DFT results

Q: What does transition-state theory on ωB97M(2)//PBE0-D3(BJ) give for the gas-phase reaction SiEt4 + NH3 → SiEt3(NH2) + C2H6 (remark: not checked against measurements; the barrier from the reactants' complex may be much higher)?
A: The common logarithm of the pseudo-unimolecular rate constant in s⁻¹ at 200 °C with the co-reactant at 100 Pa is -22.8, the common logarithm of the pseudo-unimolecular rate constant in s⁻¹ at 300 °C with the co-reactant at 100 Pa is -18.3 and the common logarithm of the pseudo-unimolecular rate constant in s⁻¹ at 400 °C with the co-reactant at 100 Pa is -15.1.

Task: estimate the CCSD(T)//ωB97X-D3(BJ) result for the gas-phase dissociative ionization e⁻ + GaH3(NCMe) → GaH3⁺ (as loosely held pieces) + MeCN + 2 e⁻ (NCMe: acetonitrile) (remark: not checked against measurements).
Answer: 0 K thermochemical limit for the reaction 10.88 eV

Q: What does r²SCAN+rVV10 give for a slab of GaN(0001) passivated with OH on ¾ of its uppermost Ga atoms and H2O on the remaining ¼, after one-for-one replacement of OH by Cl to a coverage of 1.0 Cl/nm² (A = 1.05 nm² per surface cell) (remark: the polar slab has an unscreened field; the starting surface has a lower form)?
A: The shift of the vacuum level from the unmodified surface, relative to the potential deep in the slab is 0.12 eV.

Task: estimate the GGA-PBEsol result for Si-doped monoclinic Hf0.5Zr0.5O2 (P21/c) with 6.25% of cation sites substituted (zero stress, one Hf15Zr15Si2O64 special quasirandom structure (SQS)) (remark: not checked against measurements).
Answer: average ion-clamped dielectric constant ε∞ 5.02